Calculations on the gas-phase oxygen transfer Rh(acac)(cod) + N2O → RhO(acac)(cod) + N2 (acac: acetylacetonate, cod: 1,5-cyclooctadiene) with ωB97X-D3(BJ) yield an atomic charge of Rh in the first reactant from Hirshfeld population analysis of 0.34 e, an internuclear distance of the reacting N–O bond in the second reactant of 1.18 angstrom, a Mayer bond order (MBO) of the reactive N–O bond in the second reactant of 1.74 and a Hirshfeld atomic charge of N at the reaction center in reactant 2 of 0.22 e.

With spin-polarized r2SCAN+rVV10 on geometries relaxed without spin, we obtain for the short-circuited Cr/PbTiO₃/Cr heterostructure (tetragonal P4mm film, all layers (001)-oriented) (16 cation planes thick, ending in TiO2 below and PbO above, bcc Cr strained to fit the film, abrupt single-domain model, polarized away from the top interface) (remark: the same calculation in HSE06 missed its lab check; sensitive to the k-mesh; carriers spilled into the film in r2SCAN+rVV10, so barriers and fields reflect a pinned band edge, not the interface) a φ_Bn at the interface where P points from the electrode into the film of -0.11 eV, an electron barrier height for polarization directed toward the interface of -0.15 eV, a hole barrier Φ_h at the interface with negative bound polarization charge of 2.13 eV and a hole Schottky barrier height with polarization pointing toward the interface of 2.16 eV.

Calculations on a complex of one oxygen vacancy and 2 hydrogen atoms near the interface of Al₂O₃ on the cation-terminated In₀.₅Ga₀.₅As(001) surface (0.1 Å deep in In₀.₅Ga₀.₅As, from interface 1 at its cation-terminated top (001) face bordering Al₂O₃) with DFT-HSE06 (remark: one site in one model; not checked against measurements) yield a passivation reaction energy relative to H₂ molecules, with the Fermi level at In₀.₅Ga₀.₅As midgap (negative if exothermic) of 0.02 eV.

Calculations on a single tantalum adatom at a close-packed step of V(110) with transition-state theory on PBEsol (remark: the same calculation in r2SCAN+rVV10 missed its lab check on barriers; the adatom is metastable, as it's lower once it enters or rearranges the surface) yield a step-edge diffusion hop rate per path along the lower side of the step at 25 °C of 8.4e+07 s⁻¹, a step-edge diffusion hop rate per path along the lower side of the step at 100 °C of 6.3e+08 s⁻¹, a step-edge diffusion hop rate per path along the lower side of the step at 250 °C of 6.2e+09 s⁻¹ and a step-edge diffusion hop rate per path along the lower side of the step at 400 °C of 2.2e+10 s⁻¹.